| Compound | Space group | Method | Shear modulus [GPa] | E-modulus [GPa] |
|---|---|---|---|---|
| GdRuSn | P4/nmm | DFT-r2SCAN | 39 | 101 |
| tetragonal IrNaGe2As | I4mm | DFT-r2SCAN | 22.4 | 61.9 |